OH-terminated a-Al2O3, reconstructed, then dosed with HCl at 5.4 nm⁻², recoil ejection of AlCl3 from the surface, AlCl3 with 1 Al-O bond to the surface given a translational kick straight out along the normal, its Al starting 1.57 Å under the highest atom, in a 1.11 nm² cell at 0 K
functional: r2SCAN
remark: a learned potential made the glass
Al–O bond length to the surface before the recoil: 1.79 angstrom
mean r(Al-Cl) in the group before the kick: 2.15 angstrom
net Bader charge on the group before the kick: 0.00 e
Bader partial charge on the recoil aluminum atom before it is kicked: 2.41 e
average Bader charge on the bonded O neighbours prior to recoil: -1.66 e